With r2SCAN meta-GGA, we obtain for LiNbN<sub>2</sub> (lithium niobium nitride) (P3m1, #156) a formation energy of -1.07 eV atom⁻¹.

Calculations on Ir<sub>3</sub>BeB<sub>2</sub> (iridium beryllium boride) (P6<sub>3</sub>/mmc, #194) with r2SCAN meta-GGA yield a formation energy of -0.26 eV atom⁻¹.

Calculations on Tl<sub>3</sub>NbSe<sub>4</sub> (thallium niobium selenide) (I-43m, #217) with HSEsol yield a formation energy of -0.62 eV atom⁻¹.

Calculations on Cu<sub>2</sub>BeSiTe<sub>4</sub> (P-42m, #111) with r2SCAN meta-GGA yield a formation energy of -0.18 eV atom⁻¹.

With r2SCAN+rVV10, we obtain for NbSeCl<sub>3</sub> (P2/c, #13) a formation energy of -1.40 eV atom⁻¹.

With r2SCAN+rVV10, we obtain for the Cs-Au compound CsAu (P6<sub>3</sub>/mmc, #194) a formation energy of -0.32 eV atom⁻¹.

With r2SCAN+rVV10, we obtain for La<sub>2</sub>O<sub>3</sub>Te (Immm, #71) a formation energy of -3.00 eV atom⁻¹.

With r2SCAN meta-GGA, we obtain for Ca2Ni (P-3m1) a formation energy of -0.07 eV atom⁻¹.

With r2SCAN meta-GGA, we obtain for the Cr-Fe-Ni compound CrFeNi<sub>2</sub> (I4/mmm, #139) a formation energy of 0.00 eV atom⁻¹.

Calculations on Ca3SbBr6 (P-3m1) with r2SCAN+rVV10 yield a formation energy of -2.06 eV atom⁻¹.

With r2SCAN meta-GGA, we obtain for EuZn<sub>2</sub>Si<sub>2</sub> (europium zinc silicide) (I4/mmm, #139) a formation energy of -0.42 eV atom⁻¹.

With r2SCAN+rVV10, we obtain for Ti<sub>3</sub>O<sub>4</sub>F<sub>4</sub> (C2, #5) a formation energy of -3.49 eV atom⁻¹.

Calculations on K<sub>2</sub>SbF<sub>5</sub> (Cmcm, #63) with r2SCAN+rVV10 yield a formation energy of -2.87 eV atom⁻¹.

With r2SCAN meta-GGA, we obtain for LaCu4F12 (Immm) a formation energy of -2.37 eV atom⁻¹.

Calculations on the Cs-Na-Pb compound Cs<sub>3</sub>NaPb<sub>4</sub> (Pmmn, #59) with r2SCAN meta-GGA yield a formation energy of -0.36 eV atom⁻¹.

With r2SCAN+rVV10, we obtain for CaLu<sub>2</sub>Te<sub>4</sub> (calcium lutetium telluride) (C2/m, #12) a formation energy of -1.64 eV atom⁻¹.